Q: What does r2SCAN meta-GGA give for CaO<sub>6</sub>V<sub>2</sub> (space group C2/m, monoclinic)?
A: The density is 3.10 g cm⁻³, the E<sub>hull</sub> (compound itself excluded from the hull) is -12 meV per atom and the cohesive energy (E<sub>coh</sub>) is 5.98 eV/atom.

Q: What does r2SCAN meta-GGA give for PaPd2Sn (space group Fm-3m)?
A: The density is 11.69 g cm⁻³, the cohesive energy (E<sub>coh</sub>) is 5.08 eV/atom and the DOS at E<sub>F</sub> is 0.47 per eV per atom.

Q: What does r2SCAN meta-GGA give for Cu<sub>2</sub>Ho<sub>2</sub>Sn (space group Cmmm, orthorhombic)?
A: The density is 9.21 g cm⁻³, the E<sub>hull</sub> (compound itself excluded from the hull) is 28 meV per atom and the DOS at E<sub>F</sub> is 0.67 per eV per atom.

Q: What does r2SCAN+U give for NiO<sub>15</sub>V<sub>9</sub> (space group P-1, triclinic)?
A: The density is 5.00 g cm⁻³, the E<sub>hull</sub> (compound itself excluded from the hull) is 16 meV per atom and the DOS at E<sub>F</sub> is 0.21 per eV per atom.

Q: What does r2SCAN+rVV10 give for pyrite-type Se<sub>2</sub>Zn?
A: The density is 6.01 g cm⁻³, the E<sub>hull</sub> (compound itself excluded from the hull) is 107 meV per atom and the cohesive energy (E<sub>coh</sub>) is 2.81 eV/atom.

Task: estimate the r2SCAN meta-GGA result for B<sub>2</sub>O<sub>6</sub>Sr<sub>3</sub> (space group R-3c, rhombohedral).
Answer: density 4.26 g cm⁻³, E<sub>hull</sub> (compound itself excluded from the hull) -80 meV per atom and cohesive energy (E<sub>coh</sub>) 6.24 eV/atom

Q: What does r2SCAN meta-GGA give for ScHf5N6 (space group C2/m)?
A: The density is 12.26 g cm⁻³, the E<sub>hull</sub> (compound itself excluded from the hull) is 14 meV per atom, the cohesive energy (E<sub>coh</sub>) is 7.35 eV/atom and the DOS at E<sub>F</sub> is 0.28 per eV per atom.

Q: What does r2SCAN+U give for Fe<sub>5</sub>Li<sub>2</sub>O<sub>16</sub>Si<sub>5</sub> (space group P1, triclinic)?
A: The density is 3.22 g cm⁻³ and the E<sub>hull</sub> (compound itself excluded from the hull) is 55 meV per atom.